When P at the symmetric (10-11)[1-210] tilt GB in Ru (hcp) (solute coverage 1.52 atoms/nm²) is calculated with DFT-PBEsol (remark: the same calculation in r2SCAN missed its lab check), the segregation energy from its most stable site in bulk Ru (negative if bound) (most stable site) is -1.13 eV.